Simulation summary

r2SCAN gives monoclinic YCrO4F in P21/c, #14 a shear modulus of elasticity of 39 GPa and a Young's modulus of elasticity of 101 GPa. r2SCAN gives tetragonal NdAu2Al2 in P4/nmm, #129 an E_f of -0.82 eV atom⁻¹. HSE06 gives orthorhombic Mg3TiO2(BO3)2 in Pmc21, #26 a calculated band-gap energy of 4.15 eV. r²SCAN+rVV10 predicts that Zr8In in I4/mmm has a shear modulus of elasticity of 42 GPa and a Young's modulus of elasticity of 109 GPa.